DFT results

| Compound | System | Theory | Remark | N 1s core-level binding energy (CLBE, from the surface's pre-adsorption vacuum level, aligned to one measured peak) [eV] |
|---|---|---|---|---|
| silanol-terminated SiO2 (α-cristobalite, (101) face) with 4.9 single ≡Si–OH sites per nm² | N atom (in C4H13N2Si; bonded to 2 C and Si) of the adsorbed product of the step O-H* + SiH(NMe2)3 → O-SiH(NMe2)2* + HNMe2, adsorbate coverage of 0.61 per nm² | HSE06 ΔSCF on r²SCAN+rVV10 geometries | its lab check passed, but had no case like this; the product may have lower forms | 404.29 |
| Si(100)-(2×1), with one H on each dimer atom | N atom (in C6H18N3Zr; bonded to 2 C and Zr; one of 3 alike) of the adsorbed product of the step Si-H* + Zr(NMe2)4 → Si-Zr(NMe2)3* + HNMe2, coverage 0.85 per nm² | r²SCAN ΔSCF on r²SCAN+rVV10 geometries | its lab check passed, but had no case like this; the product may have lower forms | 402.95 |